{"formula": "HCl on the Al/Co-terminated (110) surface of CoAl at an initial Cl coverage of 7.7 atoms nm⁻²", "case": "simulation cell of 0.91 nm² in the surface plane", "xc": "RPBE//rev-vdW-DF2", "remark": "the same calculation in rev-vdW-DF2 missed its lab check on clean surfaces", "energy of adsorption (negative = exothermic) [eV]": 0.11, "adsorption energy difference from the bare surface (positive if weaker) [eV]": 0.12}
{"formula": "amorphous ternary oxide containing gallium and zinc in a mole ratio of 1 to 1", "case": "O vacancy (charge +1; the missing O was bonded to 1 Ga and 2 Zn; nearest metals Ga at 1.6 Å, Zn at 1.6 Å, Zn at 2.5 Å, Ga at 3.3 Å and Ga at 3.3 Å)", "xc": "HSE06 hybrid DFT", "remark": "not checked against measurements; a learned potential made the glass", "energy with respect to the mean of the two adjacent charge states (positive means this state is never stable) [eV]": 1.32}